Calculated properties

r2SCAN+rVV10 predicts that the band of the bend of OH bonded to two Zn (mixed with the twist of SiH2 bonded to two O; one mode per cell) at the reacting site after the step O-H* + O-SiH2(NHtBu)* → (O)2SiH2* + tBuNH2 (earlier: SiH2(NHtBu)2 binds at O-H and loses NHtBu as tBuNH2) on a-InGaZnO₄ terminated by OH at an areal density of 6.9 nm⁻² (1.2 nm² surface cell) (remark: not checked against measurements; one small patch, and a learned potential made the glass; the product may have lower forms) has an infrared intensity (per cell, field normal to the surface) of 5.8 km/mol. r2SCAN on HSE06 geometries predicts that Tc on Ti's site in rutile TiO2 (space group P42/mnm) (charge -1, spin 1, about D2h symmetry, nucleus: O with 3 Ti at 1.93 to 1.99 Å, 5.39 Å from the atom with the most spin, mean of 4 alike) (remark: the sign means little, as η is near 1) has a quadrupole coupling eQVzz/h of ¹⁷O of 1.32 MHz. r2SCAN ΔSCF on r2SCAN+rVV10 geometries gives a surface Si atom (bonded to 3 N, and to C of the adsorbate; 0.3 Å below the adsorbate-free surface's top heavy atom) beside reacted Mo(CO)6 (split into C5MoO5 (on N and Si) and CO (on N and Si)) on bare β-Si3N4(0001) (coverage 0.67 per nm²) (remark: its lab check passed, but had no case like this; the surface is metastable, as it has a lower form; other products may be lower) a core-level Si 2p3/2 binding energy (from the vacuum level of the adsorbate-free surface, calibrated to one measured line) of 107.15 eV, a core-level Si 2p3/2 binding-energy shift (relative to the substrate's own line) of 0.35 eV, an initial-state part of the Si 2p3/2 shift (relative to the substrate's own line) of 0.62 eV and a final-state (screening) part of the Si 2p3/2 shift (relative to the substrate's own line) of -0.27 eV. r2SCAN ΔSCF on r2SCAN+rVV10 geometries predicts that a Ge atom (in Cl2Ge; bonded to 2 Cl, and to 2 O of the surface) of the adsorbed product of the step O-H* + O-GeCl3* → (O)2GeCl2* + HCl (earlier: GeCl4 binds at O-H and loses Cl as HCl) on SiO₂ (amorphous, 4.1 surface OH per nm²) (areal coverage of 0.69 per square nanometer) (remark: not checked against measurements; one small patch, and a learned potential made the glass; the surface is metastable, as it has a lower form; a 3p hole stands in for the 3d one; the product may have lower forms) has a core-level Ge 3d5/2 binding-energy shift (relative to Ge bonded to 4 Cl in gaseous GeCl4) of -0.85 eV, an initial-state part of the Ge 3d5/2 shift (relative to Ge bonded to 4 Cl in gaseous GeCl4) of -0.37 eV and a final-state (screening) part of the Ge 3d5/2 shift (relative to Ge bonded to 4 Cl in gaseous GeCl4) of -0.48 eV. r2SCAN meta-GGA predicts that grain boundary diffusion of Re along the Σ5 (310)[001] symmetric tilt grain boundary in fcc Ir (remark: this method missed its lab check) has a migration barrier of the pair of substitutional Re and a vacancy on Ir sites (along [001]) of 1.79 eV, a migration barrier of the pair of substitutional Re and a vacancy on Ir sites (along [1-30]) of 2.28 eV and a migration barrier of the Re interstitial or interstitialcy (along [001]) of 0.80 eV. HSE06 on r2SCAN geometries predicts that an O atom (bonded to 1 In and 2 Ga; 3.26 Å from the defect) at an O vacancy (charge 0; the missing O was bonded to 3 In and 1 Ga; nearest metals In at 1.7 Å, In at 2.0 Å, In at 2.4 Å, Ga at 2.4 Å and Ga at 3.4 Å) in amorphous In-Ga oxide (In:Ga = 1:1) (remark: such values missed their lab check; a learned potential made the glass) has a quadrupole coupling C_Q of ¹⁷O of 3.77 MHz. PBEsol ΔSCF on r2SCAN+rVV10 geometries gives a Si atom (in Cl3Si; bonded to 3 Cl, and to Al of the surface) of the adsorbed product of the step SiCl4 → SiCl3* + Cl* on bare (111)-oriented aluminum surface (areal coverage of 0.91 per square nanometer) (remark: its lab check passed, but had no case like this; the product may have lower forms) a core-level Si 2p3/2 binding energy (from the Fermi level, calibrated to one measured line) of 101.51 eV. HSE06 on r2SCAN geometries predicts that heavily doped InGaZnO₄ (R3m) in which 1.4×10²¹ lutetium atoms per cm³ replace 11.1% of the zinc atoms (Ga/Zn layer-ordered crystal, periodic neutral dopants, pristine r2SCAN cell, no SOC) (remark: this method missed its lab check) has an optical effective mass along c (undoped host with as many electrons in rigid bands) of 0.534 m_e and an optical effective mass perpendicular to c (undoped host with as many electrons in rigid bands) of 0.424 m_e. B3LYP-D4/C-PCM predicts that the transition state in the aqueous cleavage of the Si-H bond of SiH2(GeH3)-H (a cluster model of SiGe) by HF with H3O⁺ (3 further explicit waters, etchant at 1 mol/L, its parts already together, direct path with no adduct; at this point: Si-F forms, Si-H breaks and 3 H transfers) has a Si-H distance (bond to the leaving group) of 1.698 Å, a magnitude of the imaginary frequency of 923 cm-1, a Si-F distance (forming bond) of 1.806 Å and an angle between the forming bond and the bond to the leaving group of 178 degrees. r2SCAN+rVV10 on rev-vdW-DF2 geometries gives an ordered monolayer of the thiol C11H22S (R-SH → RS* + H*, R = undec-10-enyl, H* on a surface anion) on bare rutile SnO2(110) (remark: this kind of calculation missed its lab check; sensitive to the slab's thickness) a packing density with the lowest energy per molecule (out of 2.33, 3.11 and 4.66) of 2.33 molecules/nm². optB88-vdW//rev-vdW-DF2 predicts that the reaction Ni(dmap)2* → Ni(dmap)* + dmap* on Ni/Si-terminated NiSi(111) precovered with 13.0 Si per nm² (1.54 nm² cell, dmap: 1-dimethylamino-2-propoxide) (remark: the same calculation in rev-vdW-DF2 missed its lab check on clean surfaces' barriers; the surface itself rearranges; the search may have missed a lower arrangement of the layer) has a reverse activation barrier from the separately adsorbed products of 3.51 eV. ωB97M-V with measured sublimation enthalpies and rev-vdW-DF2's formation energy of the solid predicts that the reaction 2 Ni(iPr-amd)2(g) + 7 Al(CH3)3(g) → Ni2Al3(s) + 4 Al(iPr-amd)(CH3)2(g) + 13/3 CH3CCH(g) + 65/6 H2(g) (iPr-amd: N,N'-diisopropylacetamidinate) (remark: this method missed its lab check) has a reaction enthalpy at 298 K of -0.27 eV. G0W0@ωB97X-D3(BJ)//ωB97X-D3(BJ) gives gaseous AlMeCl (name: chloro(methyl)aluminium) (remark: not checked against measurements) a binding energy of occupied level 1 (counted from the highest, with levels of like energy grouped) of 8.1 eV, a binding energy of occupied level 2 (counted from the highest, with levels of like energy grouped) of 11.2 eV, a binding energy of occupied level 3 (counted from the highest, with levels of like energy grouped) of 11.8 eV, a binding energy of occupied level 4 (counted from the highest, with levels of like energy grouped) of 12.1 eV, a binding energy of occupied level 5 (counted from the highest, with levels of like energy grouped) of 13.9 eV and a binding energy of occupied level 6 (counted from the highest, with levels of like energy grouped) of 14.4 eV. r2SCAN meta-GGA predicts that vacancy-mediated migration of Y in AlIr (space group Pm3̄m) (substitutional on the Ir site, paired with V_Ir) (remark: not checked against measurements; the ideal crystal is unstable in this method; may not be converged with the cell's size) has a solute-vacancy binding energy (positive if they attract) of 0.45 eV. RPBE predicts that an ordered alloy with Re on 1 of 16 Mo sites in molybdenum (space group Im3̄m) (neutral Mo₁₅Re supercell, space group Pm-3m, uniaxial tension along [100], transverse stresses relaxed) has a true tensile stress (at 1% tensile strain) of 3.63 GPa, a true tensile stress (at 2.5% tensile strain) of 8.77 GPa, a true tensile stress (at 5% tensile strain) of 16.0 GPa, a true tensile stress (at 7.5% tensile strain) of 21.3 GPa, a true tensile stress (at 10% tensile strain) of 25.0 GPa and a true tensile stress (at 11.2% tensile strain) of 26.0 GPa. DFT-LDA predicts that NaCl-type SrO with 2 Mg substituted for Sr per 16 formula units (a single stress-free quasirandom cell with Cm symmetry, pseudocubic lattice constants a ≤ b ≤ c) (remark: not checked against measurements; includes local shifts around the defects) has a mean polar displacement of Sr along a of 0.014 Å, a mean polar displacement of Sr along b of 0.034 Å, a mean polar displacement of Sr along c of 0.034 Å and an ionic polarization from formal charges of 9.0 μC/cm².